Calculated properties

crystal; symmetry; case; functional; remark; result
intermetallic Al₃Ni; Pnma; O interstitial adjacent to the Al vacancy (Oᵢ–V(Al)), vacancy on the 4c Al site; r2SCAN; "not checked against measurements; a lower pair with a displaced host atom isn't counted"; "E_f − E_f,min for O sites, Al-rich limit bounded by zero native defect formation energy 2.53 eV; E_f − E_f,min for O sites, Ni-rich limit bounded by zero native defect formation energy 0.95 eV; ΔEf relative to the most stable O site (midpoint chemical potentials) 1.28 eV"
intermetallic Al₄Ca; I4/mmm; O interstitial adjacent to the Al vacancy (Oᵢ–V(Al)), vacancy on the 4e Al site, in a hole beside the vacant site; PBEsol; not checked against measurements; "E_f − E_f,min for O sites, Al-rich limit bounded by zero native defect formation energy 0.39 eV; E_f − E_f,min for O sites, Ca-rich limit bounded by zero native defect formation energy 0.14 eV; ΔEf relative to the most stable O site (midpoint chemical potentials) 0.14 eV"
intermetallic Al₆Re; Cmcm; O interstitial adjacent to the Re vacancy (Oᵢ–V(Re)); RPBE; "not checked against measurements; probably only metastable against splitting into two defects"; "E_f − E_f,min for O sites, Al-rich limit bounded by zero native defect formation energy 0.28 eV; E_f − E_f,min for O sites, Re-rich limit bounded by zero native defect formation energy 2.81 eV; ΔEf relative to the most stable O site (midpoint chemical potentials) 1.55 eV"
YSi (yttrium silicide); Cmcm; O interstitial adjacent to the Si vacancy (Oᵢ–V(Si)); RPBE; not checked against measurements; "E_f − E_f,min for O sites, Y-rich limit bounded by zero native defect formation energy 0.00 eV; E_f − E_f,min for O sites, Si-rich limit bounded by zero native defect formation energy 2.32 eV; ΔEf relative to the most stable O site (midpoint chemical potentials) 0.71 eV"
HfSi; Pnma; interstitial O next to a vacancy of Hf; r2SCAN; not checked against measurements; "E_f − E_f,min for O sites, Hf-rich limit bounded by zero native defect formation energy 6.26 eV; E_f − E_f,min for O sites, Si-rich limit bounded by zero native defect formation energy 0.00 eV; ΔEf relative to the most stable O site (midpoint chemical potentials) 2.34 eV"
intermetallic Al₂Ti; Cmmm; O interstitial adjacent to the Al vacancy (Oᵢ–V(Al)), vacancy on the 4j Al site, with the a axis shorter than b; r2SCAN; not checked against measurements; "E_f − E_f,min for O sites, Al-rich limit bounded by zero native defect formation energy 1.39 eV; E_f − E_f,min for O sites, Ti-rich limit bounded by zero native defect formation energy 0.62 eV; ΔEf relative to the most stable O site (midpoint chemical potentials) 1.00 eV"
Ni₂Si (nickel silicide); Pnma; off-center O on the Ni site, the 4c Ni site whose nearest neighbor is Si at 2.29 Å; PBEsol; not checked against measurements; E_f − E_f,min for O sites, Ni-rich limit bounded by zero native defect formation energy 0.42 eV
intermetallic AuAl; P2₁/m; O interstitial adjacent to the Al vacancy (Oᵢ–V(Al)), vacancy on the 2e Al site whose nearest neighbor is Au at 2.59 Å, cell with β = 92°; r2SCAN; "not checked against measurements; a lower pair with a displaced host atom isn't counted; only metastable, as the same atoms are lower as a pair"; "E_f − E_f,min for O sites, Au-rich limit bounded by zero native defect formation energy 1.25 eV; E_f − E_f,min for O sites, Al-rich limit bounded by zero native defect formation energy 3.18 eV; ΔEf relative to the most stable O site (midpoint chemical potentials) 2.22 eV"